{"formula": "Al3P2As", "sg": "Imm2", "xc": "PBE", "formation enthalpy [eV per atom]": -0.58}
{"formula": "Sn4P3", "sg": "R-3m", "xc": "LDA", "formation enthalpy [eV per atom]": -0.02}
{"formula": "SiGe", "sg": "Pmma", "case": "+2.4% [001] uniaxial strain", "xc": "PBE", "softest optical mode frequency at q = 0 (negative if unstable) [cm-1]": 101.6}
{"formula": "Pb2ZrNbO6", "sg": "P4/mmm", "case": "pressure: 12 GPa", "xc": "PBEsol", "average DOS within approximately ±0.2 eV of the Fermi level [states/eV per atom]": 0.405}